Simulation summary

r2SCAN meta-GGA run on Lu2Zn2O5 (No. 15) finished: cell volume per atom = 13 Å3/atom
GGA-PBEsol run on Fe6Al9Ge (No. 99) finished: density ρ = 5.53 g/cc, formation energy with respect to competing phases = 5 meV/atom, electronic DOS g(E_F) = 0.25 per eV per atom
r2SCAN meta-GGA run on Ag3InGeO5 (No. 12) finished: computed bandgap energy = 0.0 eV
r2SCAN+U run on SrMnGeO5 (No. 78) finished: formation energy per atom = -2.4 eV per atom
r2SCAN+U run on AlRuVO5 (No. 9) finished: cell volume per atom = 10 Å3/atom
r2SCAN meta-GGA run on Sr2FeRuO6 (P1), (11-1) surface (remark: may be polar) finished: γ_surf = 1.3 J/m^2
r2SCAN meta-GGA run on MoCo (No. 67), (1 1 1) surface plane finished: work function Φ = 4.3 eV
r2SCAN+rVV10 run on CrZr2AsSe4 (No. 12) finished: cell volume per atom = 23 Å3/atom
r2SCAN+U run on LaMnHfO5 (No. 62) finished: maximum on-site magnetic moment = 3.32 μB, saturation magnetisation μ_0M_s = 0.00 T, E(lowest non-FM order) − E(FM) = -1 meV per magnetic atom
r2SCAN meta-GGA run on Zr6Ta2WTc7C8 (No. 25), (1 0 0) surface plane finished: γ_surf = 2.0 J/m^2
r2SCAN+rVV10 run on ScTi3Sb4 (No. 164) finished: density ρ = 6.20 g/cc, formation energy with respect to competing phases = 2 meV/atom, cohesive energy per atom = 4.48 eV per atom, electronic DOS g(E_F) = 0.61 per eV per atom
r2SCANh run on MnFeF6 (C2/c) finished: E_g (r2SCANh) = 2.08 eV
r2SCAN+rVV10 run on Ge3Sb4 (No. 166) finished: cell volume per atom = 25 Å3/atom
r2SCAN meta-GGA run on GaNbWO6 (No. 4) finished: net spin moment = 0.0 Bohr magnetons per atom
r2SCAN+U run on NiFeHTeO6 (No. 4) finished: formation energy per atom = -1.3 eV per atom
r2SCAN meta-GGA run on Hf3B (No. 193) finished: formation energy per atom = -0.2 eV per atom
r2SCAN meta-GGA run on Cu2TiO5 (No. 194) finished: cell volume per atom = 12 Å3/atom
diffusion Monte Carlo on cohesion (with LDA's fixed nodes, against r2SCAN+rVV10) run on β-TeO2 (Pbca) finished: ΔE_coh (DMC − DFT) = -0.37 eV per atom
r2SCAN meta-GGA run on Sc3N (No. 164) finished: maximum on-site magnetic moment = 0.53 μB, saturation magnetisation μ_0M_s = 0.00 T, modulus of the electron spin polarization P(E_F) = 0.00 %, E(lowest non-FM order) − E(FM) = -32.5 meV per magnetic atom
r2SCAN+rVV10 run on MgZrTe3 (No. 10) finished: density ρ = 5.67 g/cc, formation energy with respect to competing phases = 95 meV/atom, cohesive energy per atom = 4.01 eV per atom, electronic DOS g(E_F) = 0.39 per eV per atom
r2SCAN+rVV10 run on Sc2VTe5 (No. 12) finished: formation energy per atom = -1.1 eV per atom
r2SCAN+rVV10 run on AlBSF4 (No. 69) finished: formation energy per atom = -2.8 eV per atom
r2SCAN meta-GGA run on SrGePN3 (No. 33) finished: net spin moment = 0.0 Bohr magnetons per atom
r2SCAN meta-GGA run on V3Tc2C3 (No. 139) finished: density ρ = 7.68 g/cc, cohesive energy per atom = 6.66 eV per atom, electronic DOS g(E_F) = 0.521 per eV per atom
r2SCAN meta-GGA run on Hf2Nb2Mn6GaAl (P3m1), (0001) surface finished: γ_surf = 2.0 J/m^2
r2SCAN+rVV10 run on Al2NbVTe6 (C2/c) finished: cell volume per atom = 27 Å3/atom
r2SCAN+rVV10 run on Co4Pd (C2/c) finished: net spin moment = 1.6 Bohr magnetons per atom
HSE06 hybrid DFT run on AlTiTaO6 (No. 150) finished: computed E_g^dir = 4.56 eV, computed band-gap energy (incl. SOC) = 4.50 eV
r2SCAN meta-GGA run on Co3GaGe3 (No. 2) finished: formation energy per atom = 0.0 eV per atom
r2SCAN meta-GGA run on lithium niobate-type MgTiO3 finished: shear modulus μ = 90 GPa, Young's modulus (Y) = 230 GPa
r2SCAN+U run on Li3MnAl3O7 (No. 8) finished: shear modulus μ = 102 GPa, Young's modulus (Y) = 251 GPa
r2SCAN+rVV10 run on Pd5As3 (Imm2) finished: net spin moment = 0.0 Bohr magnetons per atom